{"formula": "amorphous SiO2 with 4.1 OH per nm²", "case": "band of the rock of CH2 bonded to C and N (mixed with the rock of CH3 bonded to C; 2 modes per cell) at the reacting site after the step O-H* + SiMe3(NEt2) → O-SiMe2(NEt2)* + CH4, 1.5 nm² cell", "xc": "DFT-PBEsol", "remark": "not checked against measurements; one small patch, and a learned potential made the glass; the product may have lower forms", "absolute IR intensity A per cell (E-field perpendicular to the surface) [km/mol]": 3.0}
{"formula": "NH2/NH-terminated β-Si3N4(0001) (6.0 NH2 nm⁻², 6.0 NH nm⁻²)", "case": "band of the symmetric N-H stretch of NH2 bonded to Si (one mode per cell) at the reacting site after the step N-HfCl(NH2)2* + NH3 → N-Hf(NH2)3* + HCl (earlier: HfCl4 binds at N-H and loses Cl as HCl, then NH3 replaces the grafted group's Cl with NH2, releasing HCl (twice)), cell area 1.5 nm²", "xc": "DFT-PBEsol", "remark": "not checked against measurements; the product may have lower forms", "absolute IR intensity A per cell (E-field perpendicular to the surface) [km/mol]": 2.1}
{"formula": "H:Si(001)-2×1", "case": "band of the antisymmetric B-H stretch of BH2 bonded to Ge and Si (one mode per cell) at the reacting site after the step BH3(g) + H* → BH2* + H2(g) (at a surface Ge atom next to Si), cell area 2.4 nm²", "xc": "r2SCAN+rVV10", "remark": "not checked against measurements; the product may have lower forms", "absolute IR intensity A per cell (E-field perpendicular to the surface) [km/mol]": 6.4}
{"formula": "amorphous InGaZnO4 slab bearing 6.9 OH per square nanometer of surface", "case": "band of the Ga-O stretch of O bonded to Ga and W (mixed with the W-O stretch of O bonded to Ga and W; one mode per cell) at the reacting site after the step O-H* + O-WF5* → (O)2WF4* + HF (earlier: WF6 binds at O-H and loses F as HF), cell area 1.2 nm²", "xc": "DFT-PBEsol", "remark": "not checked against measurements; one small patch, and a learned potential made the glass; the product may have lower forms; rough, from few k-points", "IR intensity per cell summed over both in-plane directions [km/mol]": 75}